DFT results

r2SCAN+U shifted to the HSE06 gap predicts that Ra2NiF6 (I4/mmm) has an ordinary refractive index at 589 nm of 1.62 and a refractive index along the c axis at 589 nm of 1.61.
r2SCAN predicts that NbMnRuSn (F-43m) has an interband contribution to ε_2 at 0.5 eV of 56, an interband contribution to ε_2 at 0.75 eV of 30, an interband contribution to ε_2 at 1 eV of 25, an interband contribution to ε_2 at 1.25 eV of 26, an interband contribution to ε_2 at 1.5 eV of 22 and an interband contribution to ε_2 at 2 eV of 22.